Calculated properties

formula & method & energy relative to the fluorite phase [meV/atom] \\
\hline
baddeleyite-type HfO$_2$ & r2SCAN & -83.71 \\